DFT results

| Formula | Space group | Method | Result |
|---|---|---|---|
| TiSb2 | C2/m | DFT (r2SCAN) | CIELAB lightness L* 76; a* (CIELAB colour) 0.00; b* coordinate in CIELAB colour space 0.00; chroma C* 0.00 |
| FrSr2IO6 | R3, no. 146 | DFT (r2SCAN) | energy separation ΔE to the next valence band 0.01 eV |
| C14H11DyN2O11 | P-1 | r2SCAN+rVV10 | average Bader volume of N 12.4 Å^3; average Bader volume of H 3.2 Å^3; average Bader volume of Dy 12.8 Å^3; average Bader volume of C 8.4 Å^3; average Bader volume of O 16.0 Å^3 |
| CaNiPdP2 | I-4m2, no. 119 | DFT (r2SCAN) | position of the reflectivity dip 490 nm; reflectivity at the bottom of the spectral dip 38 % |